DFT results

[r2SCAN] TaWN (P3m1): lattice constant a = 3.032 Å, lattice constant c = 4.831 Å
[PBEsol] Li2BaSrSb2 (P-3m1): elastic constant C13 = 22.03 GPa, elastic constant C33 = 43.14 GPa, elastic constant C44 = 29.96 GPa, Poisson's ratio (Hill average) = 0.192, longitudinal speed of sound in a polycrystal = 3.865 km/s, transverse speed of sound in a polycrystal = 2.386 km/s
[r2SCAN] (110)-oriented SrScCuSSe2 surface (Cmcm), 7.5 Å thick layer: surface energy = 0.66 J/m2
[HISS] Pd2Al (Pnma), gallium atom occupying a palladium lattice site (site 2 of 2), 1 out of 16: density of states within about 0.4 eV of the Fermi level = 0.191 states/eV per atom